First-principles data

Crystal  Space group  Case  Method  Remark  Result
Be2GeSiP4  I-4  -  DFT-r2SCAN  signs depend on the cell's orientation  electrons' part of the Pockels coefficient (r63) -1.28 pm/V; electrons' part of the Pockels coefficient (r41) -1.27 pm/V; electrons' part of the Pockels coefficient (r51) 0.05 pm/V; electrons' part of the Pockels coefficient (r13) 0.05 pm/V
BiSb3Te3S3  Cm, no. 8  negative charge carriers (e⁻)  r2SCAN + SOC  The undoped crystal's own electrons and holes change the coefficient by 10 μV/K or more up to 10¹⁹ per cm³ at 600 K and up to 10¹⁹ at 900 K, and the second set's often at heavier doping and lower temperature too. Those values hang on the gap, and on giving electrons and holes the same relaxation time. r2SCAN usually makes a gap too narrow. HSE06 gives these bands a gap of 0.27 eV  Seebeck coefficient at 600 K (doping 1e+18 per cm³) -99 μV/K; Seebeck coefficient at 600 K (doping 1e+19 per cm³) -195 μV/K; Seebeck coefficient at 600 K (doping 1e+20 per cm³) -98 μV/K
YMgRh  Pnma, no. 62  -  DFT-r2SCAN  -  resistivity rise at 300 K 0.35 % per K; resistivity at 77 K 4.6 μΩ cm; resistivity of 8nm wire along best of three axes at 300 K 33 μΩ cm; current weighted mean free path at 300 K 8.1 nm; Drude lifetime at 300 K 14 fs; electronic thermal conductivity by Wiedemann Franz at 300 K 29 W/(m K)
LiGe  I41/a, no. 88  negative charge carriers (e⁻)  r2SCAN + SOC  The undoped crystal's own electrons and holes change the coefficient by 10 μV/K or more up to 10²⁰ per cm³ at 300 K, up to 10²¹ at 600 K and up to 10²¹ at 900 K, and the second set's often at heavier doping and lower temperature too. Those values, of which some even have their sign reversed, hang on the overlap, and on giving electrons and holes the same relaxation time. r2SCAN can close a real gap. HSE06 gives these bands no gap  Seebeck coefficient at 300 K (doping 1e+18 per cm³) -3 μV/K; Seebeck coefficient at 300 K (doping 1e+19 per cm³) -4 μV/K; Seebeck coefficient at 300 K (doping 1e+20 per cm³) -12 μV/K; Seebeck coefficient at 300 K (doping 1e+21 per cm³) -44 μV/K
CaAg2SnS4  I-42m, no. 121  -  r2SCAN + SOC  -  undoped Seebeck coefficient (a, 900 K) -496 μV/K; undoped Seebeck coefficient (c, 900 K) -612 μV/K
Rb2PdF4  P4/mmm, no. 123  T = 300 K  DFT-r2SCAN  -  frequency below which heat is carried in 100 nm grains (50%) 41 cm-1; frequency below which heat is carried in 100 nm grains (90%) 114 cm-1
KBiP2S6  P21  -  DFT-r2SCAN  -  isochoric specific heat at 298 K 0.431 J/(g K)
Zr4GaN2  Cmcm, no. 63  -  DFT-r2SCAN  -  plasma energy 3.3 eV; root mean square Fermi speed 0.44 ×10⁶ m/s; states of both spins at Fermi level 0.33 per eV per atom; electron phonon coupling lambda 0.34; transport electron phonon coupling 0.37; phonon energy below which half of the transport coupling lies 22 meV
Ga(SO4)F  C2/c, no. 15  T = 600 K  DFT-r2SCAN  -  cubic forces at classical thermal displacements percent of harmonic 18; four phonon percent of heat carrying phonons scattering 34; tunnelling percent of conductivity 25
ordered SrHf0.75Ti0.25O3  P-1, no. 2  negative charge carriers (e⁻)  HSE06 + SOC  -  highest power factor over relaxation time (300 K) 7.1 ×10¹⁰ W/(m K² s); highest power factor over relaxation time (600 K) 13 ×10¹⁰ W/(m K² s); highest power factor over relaxation time (900 K) 20 ×10¹⁰ W/(m K² s)
Nb2PS10  P21212, no. 18  -  r2SCAN and r2SCAN+rVV10  -  highest polar longitudinal frequency 624 cm-1
Ca6Ge2O  Fm-3m, no. 225  -  DFT-HSE06  -  electronic permittivity 13.9; refractive index 3.73; birefringence 0.000; reflectance below the gap 0.333; electronic polarisability 42.4 Å³ per formula unit